Computed values

Within HSE06, H interstitial near the amorphous ZrO2/amorphous Al2O3 interface (1.9 Å into the amorphous ZrO2 from interface 2, bonded to 1 O at charge +1, bonded to 2 Zr at charge -1) (remark: one site in one model; the H stays a proton, with its electrons on the stack's own atoms; this method missed its lab check) is found to have an effective U for charge state 0 of -0.82 eV.
Within binary-encounter-Bethe (BEB) theory on G0W0 levels//ωB97X-D3(BJ), gaseous Ir(NMe2) (name: (dimethylamido)iridium) (remark: not checked against measurements) is found to have an electron-impact ionization rate constant (Maxwellian EEDF, T_e = 2 eV) of 1.5e-15 m³/s, an electron-impact ionization rate constant (Maxwellian EEDF, T_e = 3 eV) of 8.1e-15 m³/s, an electron-impact ionization rate constant (Maxwellian EEDF, T_e = 5 eV) of 3.7e-14 m³/s and an electron-impact ionization rate constant (Maxwellian EEDF, T_e = 10 eV) of 1.5e-13 m³/s.
Within HSE06 on r2SCAN geometries, an In atom (bonded to 6 O; 3.18 Å from the defect) at two interstitial H from a split H2 (charge 0; as one H on metal and a hydroxyl; the metals nearest to either H are In at 1.8 Å, Zn at 2.3 Å, In at 2.6 Å, In at 2.8 Å and In at 3.2 Å) in In-Zn-O in the amorphous phase (In:Zn at. ratio 5:1) (remark: such values missed their lab check, which had only other elements; a learned potential made the glass) is found to have a ¹¹⁵In quadrupolar coupling constant C_Q of -268 MHz.
Within rev-vdW-DF2//r2SCAN+rVV10, the reaction Cl(g) → Cl(surface) on Co(0001) slab, initially bare, with Cl surface coverage of 1.6 atoms per square nanometre (0.63 nm² cell) (remark: r2SCAN+rVV10 missed its lab check) is found to have a mean reaction energy between zero coverage and this coverage of -3.77 eV.
the gas-phase reaction CoCp2 + Si(OH)4 → Co(OSi(OH)3)Cp + CpH (second reactant: a molecular model of a silanol, in a model with no Si-H; surface modeled: silica) was studied in ωB97X-D3(BJ) (remark: the new group bends back onto the metal, which a surface may not allow), where its r_Co–O (new bond in product 1) equals 1.91 Å, its Mayer bond index for the Co-O bond formed in the first product equals 0.66 and its charge on Co in the first product from Hirshfeld population analysis equals 0.38 e.
Within r2SCAN, the boron–hydrogen complex (B_Si–H_i) in hafnon (hafnium silicate) (charge 0) (remark: such values missed their lab check) is found to have an initial-state O 1s core-level shift ΔE_B with respect to the perfect crystal for the atom at 1.4 Å from the defect centre of 0.17 eV, an initial-state O 1s core-level shift ΔE_B with respect to the perfect crystal for the atom at 1.5 Å from the defect centre of -0.05 eV, an initial-state O 1s core-level shift ΔE_B with respect to the perfect crystal for the atom at 1.8 Å from the defect centre of -0.14 eV, an initial-state O 1s core-level shift ΔE_B with respect to the perfect crystal for the atom at 2.1 Å from the defect centre of -0.10 eV, an initial-state O 1s core-level shift ΔE_B with respect to the perfect crystal for the atom at 2.8 Å from the defect centre of 0.20 eV and an initial-state O 1s core-level shift ΔE_B with respect to the perfect crystal for the atom at 2.9 Å from the defect centre of 0.02 eV.
The reaction Zr* + 4 F* + 2 HNMe2(g) → Zr vacancy + ZrF2(NMe2)2(g) + 2 HF(g) at a top Zr atom (originally bonded to 6 F) on β-ZrF4 (-111) surface (1.80 nm² cell) was studied in RPBE//r2SCAN+rVV10 (remark: r2SCAN+rVV10 missed its lab check on which materials etch), where its overall reaction energy per atom removed equals 3.01 eV.
Within a mean-field microkinetic model on optB88-vdW//rev-vdW-DF2 (worse than guessing on published processes), thermal ALD of NiSi on Ni/Si-terminated NiSi(111) from Ni(PF3)4, then SiH2I2 (doses: 10 Pa for 2 s then 100 Pa for 10 s, with 5 s purges) (remark: this model missed its lab check; some by-products' volatility is assumed; no growth of NiSi; that may be false, as this functional puts deposition too far uphill) is found to have a net Si growth per cycle at 400 °C of 0.020 atoms/nm².
An O atom (bonded to 2 Ga and 1 Zn; to 3 Ga and 1 Zn without the defect; 2.42 Å from the defect) at an O vacancy (charge +2; the missing O was bonded to 3 Ga and 1 Zn; nearest metals Ga at 2.1 Å, Ga at 2.3 Å, Ga at 2.3 Å, Zn at 2.4 Å and Ga at 3.0 Å) in amorphous multicomponent oxide with In, Ga and Zn cations in a mole ratio of 1:3:2 was studied in r2SCAN (remark: such values missed their lab check; a learned potential made the glass; the sign means little, as η is near 1), where its ¹⁷O QCC (C_Q) equals -3.25 MHz and its asymmetry parameter η of the electric field gradient tensor equals 0.96.
Within LAK on r2SCAN geometries, an O atom (bonded to 2 In and 2 Zn; 3.13 Å from the defect) at an O vacancy holding one H (charge +1; as H on metal; the missing O was bonded to 4 Zn; nearest metals Zn at 1.9 Å, Zn at 1.9 Å, Zn at 2.4 Å, Zn at 3.1 Å and Zn at 3.2 Å) in In-Zn-O in the amorphous phase (In:Zn at. ratio 1:2) (remark: such values missed their lab check; a learned potential made the glass) is found to have a ¹⁷O QCC (C_Q) of -3.02 MHz.
The O atom (of those within 4 Å) whose 1s level changes most at an O vacancy holding one H (charge +1) in amorphous multicomponent oxide with In, Ga and Zn cations in a mole ratio of 2:3:1 was studied in r2SCAN ΔSCF (remark: not checked against measurements; a learned potential made the glass; without the cell's charged background, about 0.2 eV higher per unit of positive charge; some sites include a lasting rearrangement of the glass), where its average O 1s binding energy shift of 24 sites with respect to the O average in the defect-free film equals 0.14 eV, its lowest O 1s core-level shift among 24 sites, relative to the mean O 1s binding energy of the defect-free film equals -0.44 eV, its highest O 1s core-level shift among 24 sites, relative to the mean O 1s binding energy of the defect-free film equals 0.85 eV, its site-averaged oxygen 1s core-electron binding energy shift (ΔCEBE) for the 3 sites bonded to 2 gallium and 1 zinc atoms, relative to the oxygen mean in the defect-free film equals 0.24 eV, its site-averaged oxygen 1s core-electron binding energy shift (ΔCEBE) for the 3 sites bonded to 2 indium and 1 gallium atoms, relative to the oxygen mean in the defect-free film equals 0.07 eV and its site-averaged oxygen 1s core-electron binding energy shift (ΔCEBE) for the 3 sites bonded to 2 indium and 2 gallium atoms, relative to the oxygen mean in the defect-free film equals 0.04 eV.
P out-diffusion at the Si/Ti-terminated TiSi(210) surface (axes b < c < a, 1.0 P atoms/nm², from its most stable site 2.15 to 4.3 Å deep to that up to 2.15 Å deep) was studied in BEEF-vdW on rescaled rev-vdW-DF2 geometries (remark: not checked against measurements; metastable, as a structure with a displaced host atom lies over 1 eV lower; the saddle leads to a state with a displaced host atom; not the effective barrier, as the route passes a lower minimum that would trap the atom), where its saddle-point energy relative to the initial site, ZPE not included equals 0.84 eV.
Within harmonic transition-state theory on optB88-vdW//rev-vdW-DF2, the reaction Ir(EtCp)(cod)* → Ir(cyclo[CCH2CH2CHCHCH2CH2CH])(EtCp)* + H* on Ir(111) (cod: 1,5-cyclooctadiene) (remark: the same calculation in rev-vdW-DF2 missed its lab check on barriers; an adsorbate's ring lies on the surface, and has nearly left its metal) is found to have a common logarithm of the rate constant of the back reaction in s⁻¹ per site, at 300 °C and unit coverages of -11.2.
Sb on Si's site near the interface of pseudomorphic Si0.75Ge0.25 on Si(001) (2.1 Å into the Si0.75Ge0.25 from interface 1, at a site bonded to 4 Si) was studied in HSE06 (remark: one site in one model), where its net magnetic moment (spin only) in charge state +1 equals 0.00 μ_B, its length of the shortest bond formed by the Sb atom, with Si, charge state +1 equals 2.555 Å and its IAO charge on the antimony atom (q = +1) equals 0.30 e.
Within r2SCAN on HSE06 geometries, the carbon–vacancy complex (CAs–VAs) in zinc-blende gallium arsenide (charge +1, spin 1/2, about Cs symmetry, nucleus: As with 4 Ga at 2.45 to 2.48 Å, 2.45 Å from the atom with the most spin, mean of 2 alike) (remark: this charge is never the stable one) is found to have a C_Q(⁷⁵As) of 27.6 MHz and a net spin within the atom's Voronoi cell of 0.030 electrons.
a shorted capacitor of polar (Pca21) ZrO2 (001) between Ti-ended TiN(111) electrodes (8 cation planes thick, rock-salt TiN strained to fit the film, abrupt single-domain model, polarization counted from cubic fluorite, with 1/2 O removed and 1/2 N added for each outermost cation at its top interface, at the bottom electrode) was studied in r2SCAN+rVV10 (remark: this method missed its lab check; a band edge is near the Fermi level in r2SCAN+rVV10, so carriers may spill into the film; includes any change in the interface's bonding), where its effective screening length equals 0.063 Å.
The band of the Si-O stretch of OH bonded to Si (mixed with the bend of OH bonded to Si; motion of the slab's own bonds; the lower in wavenumber of 2 such; 3 modes per cell) at the reacting site before the step O-H* + SiMe3(NMe2) → O-SiMe3* + HNMe2 on Si0.5Ge0.5(100) with OH bonded to each dimer's Si and H bonded to its Ge, alternating from side to side along the dimer row (1.2 nm² cell) was studied in rev-vdW-DF2 (remark: one random arrangement of the alloy), where its harmonic band position averaged over modes with intensities as weights equals 776 1/cm.
Al(CH3CH(CH2)CH3)2F* → Al(CH3CH(CH2)CH3)F* + CH3CH(CH2)CH3* on the Al-terminated Ni2Al3(10-11) surface was studied in rev-vdW-DF2 (remark: this method missed its lab check), where its forward barrier E_a,fwd, referenced to the adsorbed reactant equals 0.49 eV and its transition-state energy relative to the gas-phase reactant equals -1.66 eV.
Within HSE06, a substitutional sulfur impurity at the nitrogen site (SN) in wurtzite aluminum nitride in P63mc (charge 0, spin 1/2, about Cs symmetry, nucleus: Al with 3 N at 1.88 to 1.89 Å and 1 S at 2.31 Å, with the most spin) (remark: the isotropic part lacks core polarization) is found to have a smallest-magnitude principal value of the ²⁷Al hyperfine tensor of 196 MHz, a principal ²⁷Al hyperfine coupling of second-largest magnitude of 197 MHz and a principal ²⁷Al hyperfine coupling of largest magnitude of 282 MHz.
Within r2SCAN+rVV10, the reaction NH3 → NH2* + H* (dissociative adsorption) on bare W(110) facet (1.13 nm² cell) is found to have a Bader charge of the reacting W atom at the transition state of 0.06 e, a Bader charge of the reacting N atom at the transition state of -1.20 e and a Bader charge of the reacting H atom at the transition state of 0.09 e.
Within ωB97X-D3(BJ), the gas-phase reaction B(CH3)2(NH2) + NH3 → B(CH3)(NH2)2 + CH4 is found to have an entropy change of the reaction at 298 K and 1 bar of -9.0 J/(mol K) and a ZPE contribution to the enthalpy of reaction of 0.3 kJ/mol.
A random atom in In-Ga-O in the amorphous phase (In:Ga at. ratio 3:1) (defect-free) was studied in r2SCAN ΔSCF (remark: not checked against measurements; a learned potential made the glass), where its average Ga 2p binding energy shift of 16 sites with respect to the Ga average in the defect-free film equals -0.06 eV, its lowest Ga 2p core-level shift among 16 sites, relative to the mean Ga 2p binding energy of the defect-free film equals -0.36 eV, its highest Ga 2p core-level shift among 16 sites, relative to the mean Ga 2p binding energy of the defect-free film equals 0.30 eV, its 1σ of the Ga 2p CLS (N = 16 sites) equals 0.23 eV, its average Ga 2p binding energy shift of the 9 Ga atoms coordinated by 4 O, with respect to the Ga average in the defect-free film equals -0.05 eV and its average Ga 2p binding energy shift of the 6 Ga atoms coordinated by 5 O, with respect to the Ga average in the defect-free film equals -0.07 eV.
H* on Al-terminated Al3Ta(110) with C2H5* preadsorbed at a coverage of 4.3 nm⁻² (1.4 nm² cell) was studied in RPBE//rev-vdW-DF2 (remark: the same calculation in rev-vdW-DF2 missed its lab check on clean surfaces), where its formation energy relative to H2(g) equals -0.22 eV and its coverage-induced change in adsorption energy from the clean surface (positive if weaker) equals -0.36 eV.
Within r2SCAN+rVV10, the band of the scissor of GeH2 bonded to Ge and Si (one mode per cell) at the reacting site after the step Ge2H6(g) → Ge2H5* + H* (at the two atoms of one dimer (bare Si and bare Si)) on Si(001)-(2×1) slab with the remaining surface sites passivated by hydrogen (2.4 nm² cell) (remark: not checked against measurements; the product may have lower forms) is found to have an out-of-plane IR intensity per cell of 16 km/mol.
The fluorine–lanthanum complex (FO–LaAl) in alpha-aluminum oxide (charge 0, spin 1/2, about C1 symmetry, nucleus: La with 9 O at 2.15 to 3.05 Å and 1 F at 2.22 Å, part of the defect, 3.09 Å from the atom with the most spin) was studied in PBEsol on HSE06 geometries (remark: this charge is never the stable one), where its net spin within the atom's Voronoi cell equals 0.199 electrons.
An In atom (bonded to 5 O; 3.99 Å from the defect) at an O vacancy (charge 0; the missing O was bonded to 4 In; nearest metals In at 1.7 Å, In at 2.2 Å, In at 2.3 Å, In at 2.6 Å and In at 3.8 Å) in amorphous form of In2O3 was studied in r2SCAN (remark: such values missed their lab check, which had only other elements; a learned potential made the glass; it may ionize in a larger cell; includes a lasting rearrangement of the glass), where its ¹¹⁵In quadrupolar coupling constant C_Q equals -175 MHz and its asymmetry parameter η of the electric field gradient tensor equals 0.66.
The ligand transfer F* + Al(C2H5)3 → C2H5* + AlF(C2H5)2, which hands C2H5 to a top Ga atom (originally bonded to 5 F) on GaF3(01-12) at its fivefold site (2.01 nm² cell) was studied in rev-vdW-DF2//r2SCAN+rVV10 (remark: not checked against measurements), where its pre-reaction adsorption energy, negative for a bound state equals -2.51 eV, its energy of reaction between the separated reactants and the separated products equals -0.80 eV, its ΔE_rxn (separated reactants → adsorbed products, before desorption) equals -2.56 eV, its energy to desorb the gaseous product equals 1.76 eV and its reaction energy from the separated reactants to the separated products, in the surface's lowest form found equals -0.90 eV.
Within r2SCAN+rVV10, a single Fe adatom at a B step (with a triangular microfacet) of Ru(0001) (remark: this method missed its lab check on metal adatoms; the program warned about an electronic state; the slab's magnetism may be an artefact) is found to have an adsorption energy at the step foot, relative to the free atom (negative = bound) of -4.916 eV.
Within PBEsol on r2SCAN+rVV10 geometries, the anatase polymorph of TiO2 doped substitutionally with 1 In (for Ti) and interstitially with 1 H per 16 formula units (lowest arrangement found, stress-free, space group Pm, the ideal anatase cell's axes a ≤ b) (remark: not checked against measurements) is found to have a site-averaged aa component of the Ti Born effective charge tensor of 6.50 e, a ⟨Z*_bb⟩ of Ti of 6.16 e, a mean Born effective charge Z*_cc of Ti of 5.61 e, a site-averaged aa component of the In Born effective charge tensor of 3.93 e, a ⟨Z*_bb⟩ of In of 4.01 e and a mean Born effective charge Z*_cc of In of 3.69 e.
the aqueous reaction HOCl + H16Si10 (SMILES [SiH2]1[SiH]2[SiH2][SiH]3[SiH2][SiH]1[SiH2][SiH]([SiH2]2)[SiH2]3) → HCl + H16OSi10 (SMILES O[Si]12[SiH2][SiH]3[SiH2][SiH]([SiH2][SiH]([SiH2]3)[SiH2]1)[SiH2]2) (undissociated molecules at 1 mol/L in pure water, no explicit solvent) was studied in r2SCAN-D4/SMD//B3LYP-D4 (remark: checked against only a few measurements), where its Δ_rG(25 °C) equals -310.0 kJ/mol.
The lanthanum–titanium complex (LaHf–TiHf) in ordered Hf0.5Zr0.5O2 in Pc (polar orthorhombic phase, Hf and Zr in alternate (001) planes, charge -1) was studied in r2SCAN (remark: such values missed their lab check), where its initial-state O 1s core-level shift ΔE_B with respect to the perfect crystal for the atom at 4.2 Å from the defect centre equals -0.25 eV and its initial-state O 1s core-level shift ΔE_B with respect to the perfect crystal for the atom at 4.3 Å from the defect centre equals -0.37 eV.
The magnesium–vacancy complex (MgTi–VO) in rutile titanium dioxide in P42/mnm (charge -1, spin 1/2, about C1 symmetry, nucleus: O with 3 Ti at 1.88 to 2.05 Å, 2.05 Å from the atom with the most spin, mean of 2 alike) was studied in HSE06, where its smallest-magnitude principal value of the ¹⁷O hyperfine tensor equals 0.59 MHz, its intermediate-magnitude principal value of the ¹⁷O hyperfine tensor equals 6.95 MHz, its largest-magnitude principal value of the ¹⁷O hyperfine tensor equals 8.06 MHz and its core correction A_1c to the ¹⁷O Fermi-contact hyperfine coupling equals -0.81 MHz.